DFT results

| Formula | Space group | Case | Theory | Remark | Result |
|---|---|---|---|---|---|
| Zr2Pd4HgAu intermetallic | Cmmm | - | rev-vdW-DF2 | - | atomic volume 17.3 Å3/atom |
| CaNi2Si | R-3m | - | PET-OMat-S (machine-learned potential) | - | lowest q = 0 optical phonon frequency ν_opt (minus sign if imaginary) 111.9 cm-1 |
| HfSi2GeO8 | Cmm2 | at 4.5 GPa | PBEsol | without LO-TO splitting | highest-frequency Γ mode without LO–TO splitting 905 cm-1 |
| lead silicide PbSi7 | R3 | - | r²SCAN | - | single-crystal elastic constant C33 142.7 GPa; single-crystal elastic constant C44 62.70 GPa; Poisson's ratio νH in the Hill approximation 0.196; longitudinal sound velocity vl (polycrystalline) 6.072 km/s; vt (polycrystal) 3.733 km/s; θD^el 451.0 K |
| HgZn4STe4 | I-4 | - | HLE16 | - | calculated energy band gap 1.64 eV |
| hafnium niobium nitride HfNb2N | P4/nmm | - | vdW-DF | - | density of states N(E) averaged over approximately EF ± 0.2 eV 0.912 states/eV per atom |
| ω-Nb | P6/mmm | +3% uniaxial strain along [1-100] | r²SCAN | - | lowest q = 0 optical phonon frequency ν_opt (minus sign if imaginary) -160.0 cm-1 |
| BaPt4Cd intermetallic | F-43m | (001) biaxial strain, ε = -1% | r2SCAN+SOC | - | density of states N(E) averaged over approximately EF ± 0.2 eV 0.737 states/eV per atom; strain-induced change in total energy 2.155 meV per atom; half-trace of the in-plane stress tensor (compression negative) -1.791 GPa |
| Na4GaI2Cl3 | Cm | - | r2SCAN+rVV10 | - | atomic volume 26.8 Å3/atom |
| Ga7NP6 | I-4m2 | - | PBEsol | - | atomic volume 18.6 Å3/atom |
| SrS2O6 | R3 | - | vdW-DF3-opt1 | - | average electron effective mass 0.98 m0 |
| MgCaScIn intermetallic | F-43m | - | HSE06 | without LO-TO splitting | highest-frequency Γ mode without LO–TO splitting 229 cm-1 |
| MgHfZnGa | Pmmm | +2.25% biaxial strain in the (010) plane, other dimensions held | MACE-MPA-0 (machine-learned potential) | - | lowest q = 0 optical phonon frequency ν_opt (minus sign if imaginary) 96.39 cm-1 |
| Hf2Sn3S4Se6 | P3m1 | - | GW (G₀W₀@r2SCAN) | - | calculated energy band gap 1.30 eV |
| NaCuS | P63/mmc | - | PBEsol | - | average electron effective mass 0.09 m0 |
| TeO3 | Pnna | - | r2SCAN+D3(BJ) | - | average high-frequency dielectric constant 3.789; n_avg (long-wavelength limit, mean over directions) 1.947 |
| Ga4NAs2P | R3m | - | r²SCAN | - | lowest q = 0 optical phonon frequency ν_opt (minus sign if imaginary) 54.49 cm-1 |
| zirconium vanadium oxide Zr3VO | Pm-3m | - | SCAN+rVV10 | - | formation enthalpy -1.09 eV atom⁻¹ |
| MoIrPt8 intermetallic | P4/m | - | MACE-MPA-0 (machine-learned potential) | - | atomic volume 15.4 Å3/atom |
| hafnium zirconium tin sulfide HfZrSnS6 | Cm | - | LDA | doubtful: it includes the strain energy of another functional's geometry | mixing energy relative to Hf2SnS6 and Zr2SnS6 in the C2/m structure 0.232 meV per atom |
| Sb2Ga2S5Se | C2 | - | mBJ | doubtful | harmonic mean of the directional hole effective masses 1.118 m0 |
| Sn2S3Te | C2/m | - | optB86b-vdW | - | density of states N(E) averaged over approximately EF ± 0.4 eV 0.142 states/eV per atom |
| barium aluminum tantalum oxide Ba2AlTaO6 | P4/mmm | - | LDA | doubtful: it includes the strain energy of another functional's geometry | formation enthalpy -3.37 eV atom⁻¹ |
| Na2CdCl4 | Cmmm | - | G0W0+BSE | - | electron–hole binding energy of the lowest direct excitonic state 1.360 eV; lowest dipole-allowed exciton energy 6.152 eV; refractive index at 589 nm including excitonic effects 1.671 |
| K3TaS2Se2 | Fmm2 | - | AM05 | doubtful: it includes the strain energy of another functional's geometry | formation enthalpy -1.14 eV atom⁻¹ |
| Ga3AlAsSb2P | Pm | - | r²SCAN | - | formation enthalpy -0.36 eV atom⁻¹ |
| barium calcium arsenide BaCaAs2 | P-6m2 | uniaxially strained by +2% along [1-100] | HSE06 | - | lowest q = 0 optical phonon frequency ν_opt (minus sign if imaginary) 95.04 cm-1 |
| VRh2Sn intermetallic | I4/mmm | - | rSCAN | - | magnetic moment per atom 0.47 μB per atom |
| Ti2Nb4Ni5Ru intermetallic | I4mm | - | PBEsol | - | calculated energy band gap 0.00 eV |
| ZnGaSn intermetallic | Fmmm | - | PBEsol | - | density of states N(E) averaged over approximately EF ± 0.2 eV 0.380 states/eV per atom; free-carrier plasma energy averaged over all directions 9.229 eV; direction-averaged ρλ 7.759 10⁻¹⁶ Ω m² |
| CsNCO | R3m | - | PBEsol | without LO-TO splitting | highest-frequency Γ mode without LO–TO splitting 2207 cm-1 |
| CaAu2GaAl intermetallic | I-4m2 | - | PBEsol | - | atomic volume 19.9 Å3/atom |